ZnLaSn [P4/nmm] was studied in PBEsol, where its formation energy from the elements equals -0.60 eV atom⁻¹. AgInAt4 [I-4, tetragonal] was studied in r2SCAN+D4 (remark: doubtful: it includes the strain energy of another functional's geometry), where its formation energy from the elements equals -0.63 eV atom⁻¹. VGeO4 [I-4, tetragonal] was studied in LDA (remark: doubtful: it includes the strain energy of another functional's geometry), where its formation energy from the elements equals -2.13 eV atom⁻¹. Within HSE06, TiNiSi [P4/nmm, tetragonal] (remark: doubtful: it includes the strain energy of another functional's geometry) is found to have a formation energy from the elements of -0.80 eV atom⁻¹. Within PBEsol, NaSmO2 [I41/amd, tetragonal] is found to have a formation energy from the elements of -2.58 eV atom⁻¹. SrMn2P2 [P-3m1, trigonal] was studied in PBEsol, where its formation energy from the elements equals -0.66 eV atom⁻¹. Within PBEsol, MgGeF4 [Amm2, orthorhombic] is found to have a formation energy from the elements of -2.62 eV atom⁻¹. MgCdZn2Se2S2 [C2] was studied in BLYP, where its formation energy from the elements equals -1.04 eV atom⁻¹. Within HSE06, MgMnCu4Si2S8 [Pm] is found to have a formation energy from the elements of -0.82 eV atom⁻¹. Within rev-vdW-DF2, Ti6In2O [P4/mmm] (remark: doubtful: it includes the strain energy of another functional's geometry) is found to have a formation energy from the elements of -0.76 eV atom⁻¹. EuMn2Bi2 [P-3m1] was studied in PET-OMat-S (machine-learned potential) (remark: not the ground state), where its formation energy from the elements equals -0.01 eV atom⁻¹. Within r2SCAN, K3Ca2F7 [I4/mmm, tetragonal] is found to have a formation energy from the elements of -3.55 eV atom⁻¹.